Calculated properties

| crystal | symmetry | functional | average electron effective mass [m_0] |
|---|---|---|---|
| hexagonal SrNiO3 | P63/mmc | r²SCAN+U | 1.70 |
| monoclinic lithium thioethoxide | P2_1/c | r²SCAN+rVV10 | 0.97 |
| triclinic C12H12ClN3O5 | P-1 | r²SCAN+rVV10 | 3.10 |
| GaPSe2S2 | C2 | r²SCAN+rVV10 | 0.72 |
| monoclinic Pb2MgO2Cl2 | C2/m | r²SCAN+rVV10 | 0.44 |
| cubic strontium pyrotantalate | Fd-3m | r2SCAN | 0.90 |
| orthorhombic BaAgAuSe2 | Cmme | r²SCAN+rVV10 | 0.36 |
| orthorhombic Fe2Si3 | Pbcn | r2SCAN | 2.30 |
| triclinic NaAgZr2F11 | P-1 | r2SCAN | 16.00 |
| triclinic AgRuBrCl6 | P1 | r²SCAN+rVV10 | 2.30 |
| monoclinic CsTlSnSe2 | C2/m | r²SCAN+rVV10 | 0.33 |
| cubic Cd4Al6O12Se | I-43m | r2SCAN | 0.39 |
| Ba2ZrOSe3 | Immm | r²SCAN+rVV10 | 0.58 |
| monoclinic Cu2HfTe2Se | C2/m | r2SCAN | 0.61 |
| rhombohedral NaCrSe2 | R-3m | r2SCAN | 0.52 |
| monoclinic Ce2PuTaN6 | P2_1/c | r2SCAN | 11.00 |